DFT results

Formula, Space group, System, Method, Remark, Result
CaFe2O4-type Dy2BaO4, -, T = 300 K, r²SCAN, -, lattice thermal conductivity along the a axis 4.3 W/mK; b-axis lattice thermal conductivity 9.2 W/mK; lattice thermal conductivity along the c axis 3.9 W/mK
Ga2ZnSiAs4, I-42m, T = 300 K, r²SCAN, -, lattice thermal conductivity along the a axis 25 W/mK; b-axis lattice thermal conductivity 25 W/mK; lattice thermal conductivity along the c axis 24 W/mK
MoPO4F, C2/m, T = 300 K, r2SCAN+U, -, lattice thermal conductivity along the a axis 4.1 W/mK; b-axis lattice thermal conductivity 6.7 W/mK; lattice thermal conductivity along the c axis 3.7 W/mK
Co2RbSe3, Cmcm, T = 300 K, r²SCAN, "metallic, and in good metals electrons carry most of the heat; the lattice part leaves out scattering by electrons, so may be too high", κph 0.62 W/mK; lattice contribution to thermal conductivity in the isotopically pure limit 0.62 W/mK; lattice thermal conductivity including grain-boundary scattering (100 nm grains) 0.57 W/mK; lattice thermal diffusivity (D_lat) 0.41 mm²/s; CV 1.51 MJ/(m³ K); specific-heat-weighted anharmonic phonon linewidth in percent of frequency 4.2